Calculated properties

formula & symmetry & system & theory & remark & result \\
\hline
hydroxylated α-cristobalite SiO2(101) (single silanols, 4.9 OH/nm²) & - & band of the antisymmetric N-C stretch of CH3 bonded to N (mixed with the rock of CH3 bonded to N; the higher in wavenumber of 2 such; one mode per cell) at the reacting site before the step O-Hf(C5H5)(NMe2)2* → O-HfH(C5H5)(NMe2)* + MeN=CH2 (earlier: HfCp(NMe2)3 binds at O-H and loses NMe2 as HNMe2), 1.6 nm² per periodic cell & rev-vdW-DF2 & such values missed their lab check in r2SCAN+rVV10 & harmonic frequency 1149 1/cm \\
diamond cubic silicon & Fd-3m & As_Si-N_Si, charge 0, C3v symmetry, local vibrational mode: the only one, 2-fold degenerate & r2SCAN & - & harmonic vibrational frequency 684 1/cm; harmonic wavenumber for a supercell of 64 lattice sites with single-k-point sampling 685 1/cm; localised-mode wavenumber in the harmonic approximation for ¹⁵N rather than ¹⁴N on the defect's N site 666 1/cm \\